First-principles data

At the SevenNet-0 (machine-learned potential) level, K2BaPtO4 (space group I-4m2) shows a bulk modulus K of 55 GPa.

According to PBEsol, Ti4CrN4 (space group I4/m) has a bulk modulus K of 253 GPa.

At the PBEsol level, Zr2CoPtSi2 (space group C2/m) shows a bulk modulus K of 195 GPa.

According to PBEsol, WGa12 (space group Im-3) has a bulk modulus K of 83 GPa.

According to PET-OMat-S+D3(BJ) (machine-learned potential), Ga6AlAs6Sb (space group R3m) has a bulk modulus K of 63 GPa.

According to PET-OMat-S (machine-learned potential), PdFe2B (space group Cmcm) has a bulk modulus K of 180 GPa.

At the PBEsol level, Ba5Cd (space group C2/m) shows a bulk modulus K of 11 GPa.

At the HSE06 level, Ba2PtIrSb2 (space group P-6m2) shows a bulk modulus K of 67 GPa.

At the r2SCAN level, SrMnGa3 (space group Pm-3m) shows a bulk modulus K of 58 GPa.

At the HSE06 level, LaCdIn5 (space group P4/mmm) shows a bulk modulus K of 47 GPa.

According to r2SCAN, NbMoCr2C2 (space group Pm) has a bulk modulus K of 276 GPa.

According to PBEsol, Ga2CS (space group I-42d) has a bulk modulus K of 112 GPa.

At the SevenNet-0 (machine-learned potential) level, Zr2Sn (space group P6_3/mmc) (cell parameters taken from Ti2Sn) shows a bulk modulus K of 246 GPa.

At the PET-OMAD-S (machine-learned potential) level, TaVS5 (space group P-1) shows a bulk modulus K of 54 GPa.

According to PBEsol, Mg4PdHg2 (space group R-3m) has a bulk modulus K of 60 GPa.

At the MACE-MPA-0 (machine-learned potential) level, Ge7S5SeTe (space group R3m) shows a bulk modulus K of 36 GPa.

At the MACE-MPA-0 (machine-learned potential) level, Nb8Ru3Cu5 (space group P4mm) shows a bulk modulus K of 157 GPa.

At the PET-MAD-S 1.6 (machine-learned potential) level, AuCu2GeTe4 (space group I-42m) shows a bulk modulus K of 56 GPa.

At the MACE-MPA-0 (machine-learned potential) level, CuNi5Mn2 (space group I4/mmm) shows a bulk modulus K of 181 GPa.

At the PET-OMat-S (machine-learned potential) level, Pt7Sn (space group Fm-3m) shows a bulk modulus K of 209 GPa.

At the N12 level, NaAuSe (space group Cmme) shows a bulk modulus K of 24 GPa.

According to r2SCAN, L12 ZrIr3 (2 GPa) has a bulk modulus K of 299 GPa.

At the PET-OMat-S (machine-learned potential) level, Cr3SnO8 (space group P2) shows a bulk modulus K of 175 GPa.

According to LDA, CsRbSn2O3 (space group R-3m) has a bulk modulus K of 34 GPa.